Simulation summary

Task: estimate the transition-state theory on r2SCAN+rVV10 (no better than guessing on published processes) result for the initial uptake of (1-ethyl-1,4-cyclohexadiene)(ethylbenzene)ruthenium after the inhibitor pyridine (100 Pa; a layer with a one-molecule gap in each cell wherever it stays) on bare TiN(100) versus amorphous Si3N4 with 4.3 NH2 and 4.3 NH per nm² (precursor at 10 Pa) (remark: this method missed its lab check on sticking probabilities; first steps on ideal surfaces, not a film's selectivity; one patch of a glass that a learned potential made; the limits are for a further step that takes 1 s or no time; the slab has a lower form; this approach missed its lab check on selectivity; uptake on Si3N4 is rough; uptake on TiN(100) may be too low).
Answer: lower limit of log10 of the uptake rate on TiN(100) over that on Si3N4 (150 °C) -35.4 and upper limit of log10 of the uptake rate on TiN(100) over that on Si3N4 (150 °C) -33.2